Computed values

formula, case, theory, remark, energy separation from the monolayer WS2 VBM up to the (-1/-2) transition level [eV]
S vacancy in the near-interface region of amorphous HfO2 on a single WS2 layer, 1.5 Å from interface 1 in monolayer WS2, HISS, one site in one model; one charge is only metastable; the same calculation in HSE06 missed its lab check, 2.26